Calculated properties

C (Fd-3m), O_C-O_C associate, charge -1, spin 1/2, about Cs symmetry, nucleus: C with 4 C at 1.53 to 1.55 Å, 2.33 Å from the atom with the most spin, mean of 2 alike / HSE06 hybrid DFT / isotropic ¹³C hyperfine coupling a: 43.3 MHz / axial ¹³C hyperfine coupling b (A∥ = a + 2b): 4.05 MHz / net spin on the atom (in its Voronoi cell): 0.036 electrons / net s spin on the atom (in its PAW sphere): 0.006 electrons / net p spin on the atom (in its PAW sphere): 0.019 electrons
3C-SiC, Ag_Si center, 3C polytype, charge 0, spin 3/2, about Td symmetry, nucleus: C with 4 Si at 1.88 to 1.89 Å, 4.78 Å from the atom with the most spin, mean of 12 alike / DD-PBE0 on HSE06 geometries / isotropic ¹³C hyperfine coupling a: 4.74 MHz / axial ¹³C hyperfine coupling b (A∥ = a + 2b): 1.44 MHz / net spin on the atom (in its Voronoi cell): 0.038 electrons